Simulation summary

compound & space group & case & theory & result \\
\hline
MgCd$_{3}$Te$_{4}$ & Cm & (010)-oriented surface, 6.9 Å film & HSE06 & average nearest-neighbor distance 2.771 Å; vertical distance between the film's topmost and bottommost nuclei 4.978 Å; shortest interatomic distance 2.729 Å \\
Ba$_{4}$TeI$_{4}$ & C2/m & (010)-oriented surface, 9.7 Å film & PBEsol & average nearest-neighbor distance 3.336 Å; vertical distance between the film's topmost and bottommost nuclei 7.765 Å; shortest interatomic distance 3.274 Å \\
La$_{8}$Zn & I4/mmm & (110)-oriented surface, 15.1 Å film & r²SCAN & average nearest-neighbor distance 3.234 Å; vertical distance between the film's topmost and bottommost nuclei 12.29 Å; shortest interatomic distance 3.075 Å \\
Mg$_{2}$NiSi & P6$_{3}$/mmc & (11$\bar{2}$0)-oriented surface, 6.1 Å film & r²SCAN & average nearest-neighbor distance 2.521 Å; vertical distance between the film's topmost and bottommost nuclei 4.737 Å; shortest interatomic distance 2.259 Å \\
CoAg & P3m1 & (11$\bar{2}$0)-oriented surface, 6.7 Å film & r²SCAN & average nearest-neighbor distance 2.496 Å; vertical distance between the film's topmost and bottommost nuclei 5.819 Å; shortest interatomic distance 2.275 Å \\
CoCrP$_{2}$ & P2$_{1}$/m & (001)-oriented surface, 11.6 Å film & r²SCAN & average nearest-neighbor distance 2.224 Å; vertical distance between the film's topmost and bottommost nuclei 10.72 Å; shortest interatomic distance 2.147 Å \\
Sr3MgIn2 & - & (110) film, about 9 Å thick, with Al for the outermost In & PBEsol & average nearest-neighbor distance 3.369 Å; separation of the outermost nuclei along the surface normal 5.866 Å; shortest interatomic distance between a substituted site and the remainder of the film 3.213 Å \\
Ni$_{2}$Cu & C2/c & (001)-oriented surface, 4.0 Å film & r²SCAN & average nearest-neighbor distance 2.420 Å; vertical distance between the film's topmost and bottommost nuclei 2.145 Å; shortest interatomic distance 2.400 Å \\
LaCoAl & Pbcm & (100)-oriented surface, 5.6 Å film & r²SCAN & average nearest-neighbor distance 2.464 Å; vertical distance between the film's topmost and bottommost nuclei 3.975 Å; shortest interatomic distance 2.429 Å \\
Mg$_{2}$YAu$_{2}$ & I4/mmm & (100)-oriented surface, 8.1 Å film & r²SCAN & average nearest-neighbor distance 2.753 Å; vertical distance between the film's topmost and bottommost nuclei 6.583 Å; shortest interatomic distance 2.613 Å \\
Ce$_{2}$Si$_{7}$ & Cmmm & (110)-oriented surface, 17.1 Å film & r²SCAN & average nearest-neighbor distance 2.610 Å; vertical distance between the film's topmost and bottommost nuclei 16.46 Å; shortest interatomic distance 2.394 Å \\
Ti2Pt & - & (100) film, about 8 Å thick, with Rh for the outermost Pt & PBEsol & average nearest-neighbor distance 2.605 Å; separation of the outermost nuclei along the surface normal 6.170 Å; shortest interatomic distance between a substituted site and the remainder of the film 2.543 Å \\
Ge$_{4}$SSe$_{3}$ & Cmc2$_{1}$ & freestanding sheet, 2 layers & rev-vdW-DF2 & average nearest-neighbor distance 2.504 Å; separation of the outermost nuclei along the surface normal 8.114 Å; average spacing between neighboring layers 5.449 Å \\
Ca3Ni2Ga3 & C2/m & (010) surface, 10.2 Å film & r²SCAN & average nearest-neighbor distance 2.599 Å; vertical distance between the film's topmost and bottommost nuclei 8.193 Å; shortest interatomic distance 2.316 Å \\
Ag$_{3}$Zn$_{4}$Al$_{4}$ & P$\bar{1}$ & (100)-oriented surface, 9.4 Å film & r²SCAN & average nearest-neighbor distance 2.621 Å; vertical distance between the film's topmost and bottommost nuclei 8.255 Å; shortest interatomic distance 2.582 Å \\
InB$_{2}$P$_{2}$As & P3m1 & (11$\bar{2}$0)-oriented surface, 3.5 Å film & r²SCAN & average nearest-neighbor distance 1.996 Å; vertical distance between the film's topmost and bottommost nuclei 2.833 Å; shortest interatomic distance 1.841 Å \\
DyCuSi & P6$_{3}$/mmc & (11$\bar{2}$0)-oriented surface, 4.1 Å film & PBEsol & average nearest-neighbor distance 2.486 Å; vertical distance between the film's topmost and bottommost nuclei 1.999 Å; shortest interatomic distance 2.315 Å \\
SrMgAg & Pnma & (001) surface, 8.8 Å film & r²SCAN & average nearest-neighbor distance 2.963 Å; vertical distance between the film's topmost and bottommost nuclei 7.878 Å; shortest interatomic distance 2.809 Å \\
B4P2AsSb & Cm & (010) surface, 8.4 Å film & HSE06 & average nearest-neighbor distance 1.976 Å; vertical distance between the film's topmost and bottommost nuclei 7.545 Å; shortest interatomic distance 1.895 Å \\
CoCuSn4 & R-3m & (11-20) surface, 4.4 Å film & r²SCAN & average nearest-neighbor distance 2.603 Å; vertical distance between the film's topmost and bottommost nuclei 2.394 Å; shortest interatomic distance 2.586 Å \\
tetragonal MoB & - & (100)-oriented surface, 4.7 Å film & r²SCAN & average nearest-neighbor distance 2.021 Å; vertical distance between the film's topmost and bottommost nuclei 3.044 Å; shortest interatomic distance 1.781 Å \\
CsC2N5 & C2/c & (001) surface, 6.0 Å film & r²SCAN & average nearest-neighbor distance 1.529 Å; vertical distance between the film's topmost and bottommost nuclei 3.421 Å; shortest interatomic distance 1.156 Å \\
In$_{3}$N$_{2}$P & Imm2 & (100)-oriented surface, 3.7 Å film & r²SCAN & average nearest-neighbor distance 2.136 Å; vertical distance between the film's topmost and bottommost nuclei 3.657 Å; shortest interatomic distance 2.061 Å \\
LuTlS2 & R-3m & (11-20) surface, 3.9 Å film & HSE06 & average nearest-neighbor distance 2.682 Å; vertical distance between the film's topmost and bottommost nuclei 2.077 Å; shortest interatomic distance 2.548 Å \\